Computed values

PBEsol ΔSCF on r2SCAN+rVV10 geometries predicts that a surface O atom (bonded to Si, and to Hf of the adsorbate; 0.3 Å below the adsorbate-free surface's top heavy atom) beside the adsorbed product of the step O-Hf(NEtMe)3* + Me2NNH2 → O-Hf(NEtMe)2(NHNMe2)* + HNEtMe (earlier: Hf(NEtMe)4 binds at O-H and loses NEtMe as HNEtMe) on OH-terminated α-cristobalite SiO2(101) bearing 4.9 single Si–OH groups per square nanometer (surface concentration Γ = 0.61 nm⁻²) (remark: its lab check passed, but had no case like this; the product may have lower forms) has a BE(O 1s) relative to E_vac of the surface prior to adsorption (single-line experimental calibration) of 536.20 eV and an O 1s chemical shift referenced to the substrate's own O 1s line of -1.74 eV.
HSE06 ΔSCF on r2SCAN+rVV10 geometries predicts that a surface O atom (bonded to 2 H and Hf; donating an H bond to O; 0.4 Å above the adsorbate-free surface's top heavy atom) beside reacted BuPO3H2 (split into C4H10O3P (on Hf) and H (on O)) on surface-hydroxylated m-HfO2(-111) (2.3 OH_t and 2.3 OH_br per nm²) (surface concentration Γ = 0.76 nm⁻²) (remark: its lab check passed, but had no case like this; other products may be lower) has a BE(O 1s) relative to E_vac of the surface prior to adsorption (single-line experimental calibration) of 538.55 eV and an O 1s chemical shift referenced to the substrate's own O 1s line of 3.35 eV.